DFT results

Formula; Symmetry; Case; expt.; Functional; Result
SnPbGe3Si3; Pm; +1.6% (001) biaxial strain; -; SevenNet-0 (machine-learned potential); wavenumber of the lowest-lying optical phonon at the Brillouin zone centre (negative if imaginary) 42.16 cm-1
orthorhombic perovskite MgGeO3; -; -; MgGeO3 (phase not stated): formation enthalpy = -1208.3 kJ/mol (298 K); MACE-MPA-0 (machine-learned potential); enthalpy of formation -2.18 eV atom⁻¹
TaNb3RuN5; P3m1; -; -; PBEsol; wavenumber of the lowest-lying optical phonon at the Brillouin zone centre (negative if imaginary) -180.9 cm-1
quartz (SiO2); P3221; +0.5% [0001] uniaxial strain; -; PBEsol; "ΔE vs. the undeformed cell 0.105 meV atom⁻¹; σ (uniaxial, tension positive) 0.454 GPa"
ZrVW2; P4/mmm; -; -; LAK; "D(E) averaged from about 0.2 eV below to about 0.2 eV above E_F 1.183 states/eV per atom; average Fermi velocity 4.197 10⁵ m/s"
NbV4Ge; Cmmm; -; -; PBEsol; enthalpy of formation -0.15 eV atom⁻¹
CsCl-type RhIn; Pm-3m; -3% (001) biaxial strain; -; PBEsol; "D(E) averaged from about 0.2 eV below to about 0.2 eV above E_F 0.321 states/eV per atom; average Fermi velocity 7.016 10⁵ m/s; average in-plane normal stress (+ tensile, − compressive) -0.890 GPa"
15R-SiC; -; +1.6% (11-20) biaxial strain; unstrained SiC (15R, R3m): band gap = 3.0 eV (indirect); DD-PBE0; calculated energy band gap 2.75 eV